Calculated properties

We ran SevenNet-0 (machine-learned potential) on MgZn3Se4 (P3m1) and found that its enthalpy of formation is -0.85 eV per atom.
We ran MACE-MPA-0 (machine-learned potential) on rhombohedral Ba2BiTaO6 and found that its enthalpy of formation is -2.70 eV per atom.
When tetragonal MnRuPtCo (P4mm, tetragonal) is calculated with MACE-MPA-0 (machine-learned potential) (remark: not the ground state), the enthalpy of formation is 0.00 eV per atom.
We ran r2SCAN on tetragonal ZrSiGe2 (P-4m2, tetragonal) and found that its enthalpy of formation is 0.28 eV per atom.
When VInAs (C2) is calculated with PBEsol, the enthalpy of formation is -0.01 eV per atom.
We ran RPBE on trigonal VCo2 (P-3m1, trigonal) (remark: doubtful: it includes the strain energy of another functional's geometry) and found that its enthalpy of formation is 0.13 eV per atom.
We ran PBE on a sheet of WSnS2Se2 and found that its enthalpy of formation is -0.27 eV per atom.
When trigonal PbAl2GeO6 (P-3m1, trigonal) is calculated with LDA (remark: doubtful: it includes the strain energy of another functional's geometry), the enthalpy of formation is -2.18 eV per atom.